Compound  Symmetry  Theory  Result
Fe5Zn2Ga  I4/mmm  DFT-r2SCAN  N_3d(EF) of Fe in states/(eV·Fe atom) 0.50; N_3d(EF) of Zn in states/(eV·Zn atom) 0.010; N_4s(EF) of Ga in states/(eV·Ga atom) 0.038; N_4p(EF) of Ga in states/(eV·Ga atom) 0.24
Pt3In7  Im-3m  DFT-r2SCAN  L* value 82; CIELAB a* -1; b* (CIELAB color) 2; chroma C* 2
CuNpI6  C2/m  r2SCAN+rVV10  [101]-direction electron mass 1.4 mₑ; electron effective mass along the b axis 17 mₑ; [10−1]-direction electron mass 26 mₑ
MnPd3Zn2  P4/mmm  DFT-r2SCAN  average Bader volume of Mn 11.5 Å^3; average Bader volume of Pd 17.1 Å^3; average Bader volume of Zn 11.2 Å^3